First-principles data

Formula  Case  Functional  Remark  Result
a free-standing (100) film of 6 cation layers cut from polar orthorhombic (Pca21) Hf0.5Zr0.5O2  polar axis c, Hf and Zr in alternate planes, 1×2 cell, bare, doped with 1 Be for Hf and 1 O vacancy per 51 Å² cell, dopants in the outermost cation layer at the face with the lower vacuum level before doping  LDA on r2SCAN+rVV10 geometries  not checked against measurements  solution energy (taking up wurtzite BeO and giving off monoclinic HfO2) 0.170 eV per Be; change on doping in the vacuum-level step (face with the higher vacuum level before doping minus face with the lower vacuum level before doping) 0.03 eV
freestanding (-111)-oriented monoclinic ZrO2 (P21/c) thin film with a thickness of 6 cation layers  bare slab, 1 Be_Zr + 1 V_O per 44 Å² cell, Be in the middle layers  r2SCAN+rVV10  not checked against measurements  solution energy (taking up wurtzite BeO and giving off monoclinic ZrO2) 3.238 eV per Be; magnitude of the change on doping in the vacuum-level step 0.31 eV